Within PET-OMAD-S (machine-learned potential), CuCd2O3 [Immm] (+1% (100) biaxial strain) is found to have a strain energy per atom of 2.551 meV atom⁻¹ and an avg. in-plane stress (+ = tension) of 3.321 GPa.